DFT results

Within GGA-PBE, ZrTi2H3 (Pm) is found to have a DOS within ~0.4 eV of E_F of 0.650 states/eV per atom.